DFT results

tetragonal Ac2Ti3O9 in I4/mcm; r²SCAN; bulk modulus: 182 GPa
BaIrTe2 in P4/nmm; GGA-PBEsol; net magnetic moment: 0.00 μB/atom
orthorhombic CaCo2Si2 in Pnma; r²SCAN; root-mean-square Fermi velocity: 2.55 10⁵ m/s; plasma frequency along a: 2.25 eV; plasma frequency along b: 3.66 eV; plasma frequency along c: 1.87 eV
monoclinic Sr3N2H4 in C2/m; r²SCAN; density: 3.71 g/cm³; energy above competing phases: 46 meV/atom; cohesive energy: 3.42 eV/atom